DFT results

compound; space group; system; theory; remark; result
Pt2SSe2Te; P21; sheet, 1 layer; HSE12+SOC; -; theoretical direct gap Eg,dir 2.729 eV
FeH3Na; P63/mmc; lithium dopant on an iron site (Li_Fe), site fraction 1/6; HSE06; doubtful: the cells may differ in a second way, such as a distortion that only some of them made, so their differences needn't come from the stated change; energy of substitution -3.68 eV
chalcopyrite AlLiTe2; -; (110) facet, 6.7 Å thick film; HSE06; -; E_vac − E_VBM 6.14 eV
CHfSiZr; P4/mmm; (110) facet, 5.0 Å thick film; PBEsol; -; density of states within about 0.2 eV of the Fermi energy 0.221 states/eV per atom
Al2WO6; P-31m; (11-20) surface, 9.5 Å film; HLE17; -; theoretical bandgap 2.47 eV
Ga3PtRu2; Cmmm; (100) facet, 8.4 Å thick film; r2SCAN; -; WF 4.84 eV
Co2CrTi; P4/mmm; neutral titanium vacancy defect (Vac_Ti), 32-atom simulation cell, with respect to the elemental phases; r2SCAN; doubtful; E_f 4.57 eV
InIrY2; P4/mmm; mercury dopant on an indium site (Hg_In), site fraction 1/8; r2SCAN+SOC; -; density of states within about 0.4 eV of the Fermi energy 0.532 states/eV per atom
CsRbHgTe; F-43m; Sb substituting for Te, 1 in 8; PBEsol; -; energy of substitution 2.31 eV
P2Rb4Zn; R-3m; -; rSCAN; doubtful: it includes the strain energy of another functional's geometry; formation energy per atom -0.47 eV/atom
BiK3O4; P-1; (010) facet, 12.3 Å thick film; LDA; -; E_vac − E_CBM 3.83 eV
Br3Cl3V2; P-62m; titanium dopant on a vanadium site (Ti_V), 16.7% Ti-doped; r2SCAN+D3(BJ); -; "lattice parameter a 6.326 Å; c 6.010 Å; mean dopant-site bond length (CN = 6) 2.440 Å; relative change in volume per atom 1.107 %"
Hf2ScZn9; C2/m; (100) facet, 4.2 Å thick film; HSE06; -; WF 4.10 eV
Fe2La3O14Sb3; R-3m; -; PBEsol; -; formation energy per atom -2.19 eV/atom
Cr4Se8Sn; F-43m; neutral tin on the chromium site (Sn_Cr), 26-atom simulation cell, with respect to the elemental phases; LDA; doubtful: it includes the strain energy of another functional's geometry; E_f 0.27 eV
CrFe2V; F-43m; -; PBEsol; -; theoretical bandgap 0.00 eV
C2TaV; P3; neutral interstitial carbon (C_i), 36 atoms/cell; r2SCAN; -; largest atomic shift in the host crystal 0.171 Å
Cl6IrMgRb; P312; -; PBEsol; -; B0 20 GPa
FeNiPt2; P4/mmm; neutral nickel vacancy defect (Vac_Ni), 32-atom simulation cell, with respect to the elemental phases; r2SCAN; -; E_f 1.38 eV
Y3AuZn2Al3; P-62m; -; PBEsol; -; formation energy per atom -0.62 eV/atom
IrRhTi4; P4/mmm; (101) facet, 5.8 Å thick film; r2SCAN+SOC; -; WF 3.23 eV
Sc2Te3; R-3c; (0001) surface, 9.9 Å film; r2SCAN; -; E_vac − E_CBM 4.71 eV
F6LaNaSr; P3; oxygen dopant on a fluorine site (O_F) (next to 8 F, 1 La, 1 Na and 2 Sr), 5.56% O-doped; BEEF-vdW; -; "cell spin magnetic moment 1 μB; max. atomic spin moment ms 0.722 μB"
GeSiSn2; I-42d; -; r2SCAN; -; volume per atom 28.0 Å³ per atom
As3Ga6N2Sb; Pmm2; -; HSE06; doubtful: it includes the strain energy of another functional's geometry; formation energy per atom -0.19 eV/atom
Ba2MoO6Zr; I4/mmm; neutral oxygen vacancy defect (Vac_O), 30 atoms/cell; PBEsol; doubtful; "density of states within about 0.4 eV of the Fermi energy 0.347 states/eV per atom; spin polarisation of the electronic states near the Fermi level 15.38 %; cell spin magnetic moment 2.152 μB; max. atomic spin moment ms 0.994 μB"
Ge4Ta3Ti3; C2; -; r2SCAN; -; density of states within about 0.4 eV of the Fermi energy 0.357 states/eV per atom
HfMoPt4Si6; Pm; neutral silicon vacancy defect (Vac_Si) (next to 2 Hf, 4 Pt and 2 Si), 24-atom simulation cell, with respect to the elemental phases; LDA; doubtful: it includes the strain energy of another functional's geometry; E_f 2.70 eV
MnSe4Ti; C2/m; freestanding sheet, 1 layer thick; r2SCAN+rVV10; -; "average nearest-neighbor distance ⟨dNN⟩ 2.502 Å; out-of-plane distance between the outermost atoms 3.018 Å; lattice parameter a 3.532 Å; cell length b 6.071 Å"
MgTi3C; Pm-3m; neutral C vacancy, 40-atom cell; PBEsol; -; density of states within about 0.4 eV of the Fermi energy 0.762 states/eV per atom
Mo3NbV; C2/c; titanium dopant on a molybdenum site (Ti_Mo) (next to 7 Mo, 6 Nb and 1 V), site fraction 1/18; r2SCAN; -; "lattice parameter a 4.444 Å; cell length b 15.71 Å; c 4.450 Å; mean dopant-site bond length (CN = 14) 2.932 Å; relative change in volume per atom 0.039 %"
IrSi2Ti2; P4/mbm; (100) facet, 9.1 Å thick film; HISS; -; density of states within about 0.2 eV of the Fermi energy 0.326 states/eV per atom